First-principles data

Compound & Case & Method & Remark & Result \\
\hline
clean Ru(0001) surface & Cl atom (bonded to Si) of intact adsorbed SiCl4, θ = 0.99 nm⁻² & PBEsol ΔSCF on r2SCAN+rVV10 geometries & its lab check passed, but had no case like this; at best metastable, as a reacted form is lower; a charge-transfer final state, so the main line may lie higher & BE(Cl 2p3/2) relative to the Fermi edge with single-line experimental calibration 200.55 eV \\
formation of Rh(CH2CHCH2)2* and CH2CHCH2* from Rh(CH2CHCH2)3* on rhodium (111) precovered with NH at an areal density of 5.7 × 10¹⁴ cm⁻² & in-plane cell area 1.57 nm² & r2SCAN+rVV10//rev-vdW-DF2 & the same calculation in rev-vdW-DF2 missed its lab check on clean surfaces' barriers; no saddle, and the path may rise further; the slab's lower magnetic state isn't used & ΔE_max of the proposed path vs. adsorbed reactant 0.68 eV \\